Crystal & Space group & Functional & Mean imaginary dielectric constant ε₂ due to interband transitions at wavelengths of 800 to 2500 nm \\
\hline
V$_{4}$GaC$_{2}$S & P$\bar{6}$m2, hexagonal & DFT-r2SCAN & 44 \\
Y$_{4}$HfZn$_{5}$ & P4/mmm, tetragonal & DFT-r2SCAN & 19 \\
CaYCu4Si4 & P4/mmm & DFT-r2SCAN & 21 \\
tetragonal B4 Ce1 Ru4 & No. 142 & DFT-r2SCAN & 38 \\
YRhB$_{4}$ & Pbam, orthorhombic & DFT-r2SCAN & 20 \\
ordered YNbGe$_{0.5}$Si$_{0.5}$ & P4mm, tetragonal & DFT-r2SCAN & 18 \\
SrAu$_{9}$Zn$_{3}$ & C2/m, monoclinic & DFT-r2SCAN & 47 \\
Hf$_{3}$Ir$_{2}$Sn$_{3}$ & P$\bar{6}$2m, hexagonal & DFT-r2SCAN & 41 \\
Hf$_{4}$CO & I4$_{1}$md, tetragonal & DFT-r2SCAN & 25 \\
Ti$_{2}$WB$_{6}$ & P6/mmm, hexagonal & DFT-r2SCAN & 37 \\
Hf$_{3}$Rh$_{4}$Al & P4/mmm, tetragonal & DFT-r2SCAN & 28 \\
La$_{2}$ScTe$_{2}$S$_{2}$ & I4/mmm, tetragonal & r²SCAN+rVV10 & 3.1 \\
ZrFeIr$_{4}$Zn$_{2}$ & P4/mmm, tetragonal & DFT-r2SCAN & 23 \\
Hf2Al & P63/mmc & DFT-r2SCAN & 23 \\
Ba$_{2}$Sr$_{3}$Al$_{5}$Sn & P$\bar{6}$m2, hexagonal & DFT-r2SCAN & 20 \\
monoclinic Au1 Ir2 Te3 Y6 & No. 12 & r²SCAN+rVV10 & 18 \\